Simulation summary

Sc4PtAu2Zn (R-3m), (11-20) surface, 11.7 Å film by r2SCAN -> mean density of states in a window of roughly ±0.2 eV centred on EF 0.698 states/eV per atom